Simulation summary

According to r2SCAN+rVV10, BaZnCl4 (Pnna) (at 300 K) has a median mean free path Λ of thermal energy carriers of 8.5 nm, a median v_g (heat carriers) of 1.6 km s⁻¹ and a median relaxation time τ of the heat carriers of 5.1 ps.
According to DFT-r2SCAN, frohbergite (FeTe2) (at 300 K) has a median mean free path Λ of thermal energy carriers of 90 nm, a median v_g (heat carriers) of 2.6 km s⁻¹ and a median relaxation time τ of the heat carriers of 33 ps.